Simulation summary

When rhombohedral SnCdSeTe (space group #160) is calculated with LDA, the energy of formation is -0.32 eV/atom.
When PbTiO3 (space group Amm2) is calculated with LDA, the mean electron mass is 0.77 m_e.